DFT results

| formula | symmetry | system | method | remark | result |
|---|---|---|---|---|---|
| TiMoNi4 | C2/m | (110) surface, 10.1 Å film | r²SCAN | - | electronic density of states near the Fermi level (within about 0.2 eV) 0.748 states/eV per atom |
| NbWS2Se2 | P-6m2 | - | PBE+D3(BJ) | - | E_f -0.87 eV atom⁻¹ |
| Mg2Zn | C2/m | - | MACE-MPA-0 (machine-learned potential) | - | volume per atom 19.8 Å3/atom |
| Ge3Si3N8 | R3 | - | MACE-MPA-0+D3(BJ) (machine-learned potential) | - | bulk modulus K 224 GPa |
| (100)-oriented B27 TiSi surface | - | 6.5 Å slab | r²SCAN | - | electron affinity χ 2.93 eV |
| (11-20)-oriented MgScAlO4 surface | R3m | 6.5 Å slab | SevenNet-l3i5 (machine-learned potential) | - | surface energy γ 1.16 J m⁻² |
| (11-20)-oriented Hg surface | P6/mmm | 14.0 Å slab | GGA-PBEsol | - | electronic density of states near the Fermi level (within about 0.2 eV) 0.190 states/eV per atom |
| Fe2Ni3 | - | slab model of the (001) surface, film thickness ~13 Å, {110}-oriented with respect to the parent cubic axes | GGA-PBE | - | electron work function 4.44 eV |
| InGaAl2Sb4 | Cm | - | r²SCAN | - | separation of the closest pair of atoms 2.641 Å |
| (110)-oriented rock-salt KF surface | - | 3.8 Å slab | GGA-PBEsol | - | mean nearest-neighbour distance 2.456 Å; slab thickness between the outermost nuclei 1.680 Å; separation of the closest pair of atoms 2.456 Å |
| Mg6As2BiSb | Fmm2 | - | r2SCAN+rVV10 | doubtful: it includes the strain energy of another functional's geometry | E_f -0.51 eV atom⁻¹ |
| Ag2As2S3Te2Se | Cm | - | PET-OMat-S (machine-learned potential) | - | volume per atom 26.2 Å3/atom |
| Al2B2PN3 | P-6m2 | - | LDA | doubtful: it includes the strain energy of another functional's geometry | E_f 0.79 eV atom⁻¹ |
| Ga2AlBN2P2 | Pm | - | WC | - | volume per atom 13.6 Å3/atom |
| Hg2Zn3S2Te3 | Cm | neutral S-site vacancy (V_S) (next to 4 Hg), simulation box of 30 atoms | HSE06 | doubtful | total magnetization of the cell 0.494 μ_B; largest local magnetic moment (spin contribution) 0.105 μ_B |
| marcasite-type OsP2 | Pnnm | (010) surface, 14.7 Å film | GGA-PBE | - | calculated direct gap E_g,dir 0.647 eV |